DFT results

OH-terminated amorphous SiO2 (4.1 OH nm⁻²), etch step (*O)Si(OH)3 + H2O(g) → *OH + Si(OH)4(g) (H2O breaking the last Si-O back bond; once the site has reacted with 2 H2O), initial d(Si-O) = 1.62, 1.63, 1.63, 1.63 Å at the reacting Si, 1.63 Å bond broken, cell area 1.45 nm² | r2SCAN+rVV10 (remark: this method missed its lab check on barriers; a higher saddle may lie on the way; one patch of a glass that a learned potential made; one site of one small amorphous model; the surface is metastable, as it has a lower form) | ΔE‡ relative to the adsorbed reactants 1.61 eV | transition-state energy relative to the separated reactants 0.90 eV | reverse barrier height measured from the adsorbed product state 1.03 eV
2×1-reconstructed Si(001), otherwise H-terminated, reaction PH2C(CH3)3(g) → PHC(CH3)3* + H* (dissociative adsorption) at the two atoms of one dimer (bare Si and bare Si), surface cell area 2.36 nm² | r2SCAN+rVV10 (remark: this method missed its lab check on barriers) | forward reaction barrier from the adsorbed state 0.59 eV | transition-state energy relative to the separated reactants -1.04 eV | reverse activation energy 1.59 eV